Mo(C6H6)2 adsorbed on amorphous SiO2 with 4.1 OH per nm², coverage 0.69 per nm², intact / HSE06-D3//r2SCAN+rVV10 (remark: the same calculation in r2SCAN+rVV10 missed its lab check; one small patch, and a learned potential made the glass; the surface is metastable, as it has a lower form) / adsorbate binding energy Eb (more negative = stronger binding): -1.13 eV
Cr(acac)3 precursor on hydroxylated α-Al2O3(0001) (bridging OH density 15.3 per nm²), undissociated, 0.73 molecules/nm² / RPBE-D3//r2SCAN+rVV10 (remark: not checked against measurements) / adsorbate binding energy Eb (more negative = stronger binding): -0.96 eV
pyridine adsorbed on Si(100)-(2×1), with one H on each dimer atom, undissociated, 0.85 molecules/nm² / r2SCAN+rVV10 (remark: not checked against measurements) / adsorbate binding energy Eb (more negative = stronger binding): -0.30 eV